Computed values

crystal & system & method & remark & electric quadrupole interaction constant C_Q(⁶⁷Zn) [MHz] \\
\hline
am-InGaZnO$_{4}$ & Zn atom (bonded to 4 O; 2.95 Å from the defect) at an O vacancy holding one H (charge +1; as H on metal; the missing O was bonded to 1 In, 1 Ga and 1 Zn; nearest metals Ga at 1.8 Å, Zn at 2.1 Å, In at 2.4 Å, Zn at 3.0 Å and Ga at 3.5 Å) & HSE06 on r²SCAN geometries & such values missed their lab check; a learned potential made the glass; includes a lasting rearrangement of the glass & 17.9 \\
amorphous Ga-Zn-O with Ga:Zn = 1:5 & Zn atom (bonded to 4 O; 3.72 Å from the defect) at an O vacancy holding two H (charge +2; as one H on metal and a hydroxyl; the missing O was bonded to 4 Zn; nearest metals Zn at 2.1 Å, Zn at 2.2 Å, Zn at 2.3 Å, Zn at 2.8 Å and Zn at 3.7 Å) & LAK on r²SCAN geometries & such values missed their lab check; a learned potential made the glass & 21.2 \\